Computed values

formula	symmetry	case	method	remark	ionization potential (IP) [eV]	experimental value
HgCdTe$_{2}$	P3m1	(11-20) surface, thickness t = 9.2 Å	PBEsol+D3(BJ)	-	5.23	-
zirconium titanate	C2/m	(110) surface, thickness t = 3.7 Å	r2SCAN+D3(BJ)	-	7.67	-
BiSbSTe$_{2}$	R3m	ultrathin sheet, thickness 1 layer	PBE+D3(BJ)	doubtful	5.15	-
AgKSb$_{2}$S$_{4}$	C2	(100) surface, thickness t = 10.2 Å	DFT (PBEsol)	-	5.04	-
Ga$_{6}$Te$_{3}$SeS$_{2}$	-	ultrathin sheet	DFT-LDA	doubtful	4.93	-
Al$_{2}$GaAs$_{3}$	-	(100) slab, roughly 8 Å in thickness, a {110} face of the cubic parent, outermost arsenic substituted with antimony	DFT (PBE)	-	4.62	-
t-lanthanum orthoniobate	-	(001) surface, thickness t = 14.7 Å	r2SCAN meta-GGA	-	7.21	-
Bi$_{2}$Sb$_{2}$S$_{3}$Te$_{3}$	-	ultrathin sheet	HSE06@PBE	doubtful	5.68	-
lithium indium disulfide	-	(11-20) slab, ~8 Å thick, indexed on the ordered crystal's axes, outermost S replaced by O	DFT (PBEsol)	-	5.81	-
In$_{6}$TeS$_{5}$	-	ultrathin sheet	DFT (PBEsol)	doubtful	5.82	-
α-GeTe	R3m	(11-20) surface, 4.2 Å film	DFT (PBE)	-	4.31	-
SnTi$_{2}$GeO$_{8}$	Immm	(010) surface, thickness t = 9.8 Å	DFT (PBEsol)	-	7.47	-
ZnHg$_{4}$SeTe$_{4}$	R3m	(11-20) surface, thickness t = 4.5 Å	DFT-LDA	-	5.29	-
Ag$_{2}$BaS$_{2}$	P-3m1	(11-20) surface, thickness t = 4.4 Å	DFT (PBE)	-	3.92	-
α-SnO	P4/nmm	sheet, 3 layers	PBE+D3(BJ)	-	4.29	SnO (P4/nmm): ionisation energy = 4.65 eV (film, p-type, measured in air, photoelectron spectroscopy in air)
rhombohedral boron nitride	-	ultrathin sheet, 3-layer-thick film	HSE06 hybrid DFT	doubtful	6.68	-